First-principles data

1. Br2 Cl4 Cu2 Sn1 [P1]: DFT-HSE06 magnetic moment 0.00 μB per atom